elementary step HCOOH* → HCOO* + H* on PF₃-covered Ir(111) with 2.9 preadsorbed PF₃ per nm², A = 1.03 nm²
functional: r²SCAN+rVV10//rev-vdW-DF2
remark: the same calculation in rev-vdW-DF2 missed its lab check on clean surfaces' barriers; any barrier to entering the layer is left out
saddle-point energy with respect to the gaseous reactant: -0.56 eV

elementary step HCOOH* → CHOH* + O* on CO-covered Mo(321) with 9.0 preadsorbed CO per nm², A = 1.11 nm²
functional: rev-vdW-DF2
remark: this method missed its lab check on clean surfaces' barriers; the layer has a lower arrangement that the search missed; the barrier may be too high, as the path starts above the reactants' lowest state; the layer rearranges into a higher form than its reference, and a lower one may exist; the search may have missed a lower arrangement of the layer; any barrier to entering the layer is left out
saddle-point energy with respect to the gaseous reactant: -0.70 eV

reaction Ru(cymene)(tmm)* → Ru(cymene)* + tmm* on Ru(0001) precovered with 5.0 H per nm², 1.59 nm² cell, cymene: p-cymene, tmm: trimethylenemethane
functional: rev-vdW-DF2
remark: this method missed its lab check on clean surfaces' barriers; the search may have missed a lower arrangement of the layer; any barrier to entering the layer is left out; DFT didn't follow the whole path
saddle-point energy with respect to the gaseous reactant: -0.72 eV

CH₃OH* dissociation into CH₂OH* + H* on the Rh(211) surface at an acac coverage of 1.7 nm⁻², 1.78 nm² cell, acac: acetylacetonate
functional: r²SCAN+rVV10//rev-vdW-DF2
remark: the same calculation in rev-vdW-DF2 missed its lab check on clean surfaces' barriers; the barrier may be too high, as the path starts above the reactants' lowest state; any barrier to entering the layer is left out; the slab's lower magnetic state isn't used
saddle-point energy with respect to the gaseous reactant: -0.46 eV

reaction Al(N(CH3)2)3* → Al(N(CH3)2)2* + N(CH3)2* on Al/Ni-terminated NiAl(110) precovered with 2.4 dmap per nm², 1.64 nm² cell, dmap: 1-dimethylamino-2-propoxide
functional: r²SCAN+rVV10//rev-vdW-DF2
remark: the same calculation in rev-vdW-DF2 missed its lab check on clean surfaces' barriers; the layer has a lower arrangement that the search missed; the surface itself rearranges; the layer rearranges into a higher form than its reference, and a lower one may exist; any barrier to entering the layer is left out
saddle-point energy with respect to the gaseous reactant: 0.07 eV

Si₃H₈* → SiH₃SiH₂* + SiH₃* step on Si-terminated Mo₃Si(110) already holding 3.0 CO* per nm², A = 1.35 nm²
functional: optB88-vdW//rev-vdW-DF2
remark: the same calculation in rev-vdW-DF2 missed its lab check on clean surfaces' barriers
saddle-point energy with respect to the gaseous reactant: -1.55 eV
transition-state destabilization relative to the clean surface, both energies referenced to the gas (positive = less stable): -0.03 eV

Si₂Cl₆(ads) → SiCl₂SiCl₃(ads) + Cl(ads) on Me-amd-precovered (2.6 nm⁻²) Co/Si-terminated CoSi(100), 1.56 nm² cell, Me-amd: N,N'-dimethylacetamidinate
functional: RPBE//rev-vdW-DF2
remark: the saddle has no imaginary mode on a rigid slab
saddle-point energy with respect to the gaseous reactant: 2.20 eV

reaction Ni(Me-amd)2* → Ni(Me-amd)* + Me-amd* on Ni/Si-terminated NiSi(111) precovered with 5.2 Cl per nm², 1.54 nm² cell, Me-amd: N,N'-dimethylacetamidinate
functional: rev-vdW-DF2
remark: this method missed its lab check on clean surfaces' barriers; the saddle has no imaginary mode on a rigid slab; the surface itself rearranges; the layer rearranges into a higher form than its reference, and a lower one may exist; the search may have missed a lower arrangement of the layer
saddle-point energy with respect to the gaseous reactant: -3.80 eV
transition-state destabilization relative to the clean surface, both energies referenced to the gas (positive = less stable): 0.87 eV

the reaction Si2Cl6* → SiCl2SiCl3* + Cl* on Si-terminated PtSi(011) (axes b < a < c) precovered with 15.8 Si per nm², 1.58 nm² cell
functional: RPBE//rev-vdW-DF2
remark: the search may have missed a lower arrangement of the layer; DFT didn't follow the whole path
saddle-point energy with respect to the gaseous reactant: 1.28 eV

the reaction Cu(P(CH3)3)(Cp)* → Cu(cyclo[CCHCHCHCH])(P(CH3)3)* + H* on Al-terminated θ-CuAl2(001) precovered with 3.3 (Cp) per nm², 1.83 nm² cell
functional: r²SCAN+rVV10//rev-vdW-DF2
remark: the same calculation in rev-vdW-DF2 missed its lab check on clean surfaces' barriers; the surface itself rearranges; the layer rearranges into a higher form than its reference, and a lower one may exist; the search may have missed a lower arrangement of the layer; any barrier to entering the layer is left out
saddle-point energy with respect to the gaseous reactant: 0.28 eV